Task: estimate the PET-MAD-S 1.6+D3(BJ) (machine-learned potential) result for InGa₄P₅ [Imm2, orthorhombic].
Answer: isotropic shear modulus μ (Hill approximation) 45.71 GPa, E_VRH 114.7 GPa, ω_max(Γ) of the simulation cell 380.8 cm^-1, Poisson's ratio (Voigt–Reuss–Hill average) 0.254, calculated Vickers hardness (empirical relation) 6.902 GPa and longitudinal acoustic velocity (polycrystalline average) 5.646 km/s

Task: estimate the PET-OMAD-S (machine-learned potential) result for Rb₂ScInI₂Br₄ [P1̄, triclinic].
Answer: isotropic shear modulus μ (Hill approximation) 4.51 GPa, E_VRH 12.17 GPa, ω_max(Γ) of the simulation cell 235.3 cm^-1, E_mix (ref. Rb₂ScInI₆ and Rb₂ScInBr₆, both R3̄) -4.992 meV/atom, Poisson's ratio (Voigt–Reuss–Hill average) 0.349 and longitudinal acoustic velocity (polycrystalline average) 2.209 km/s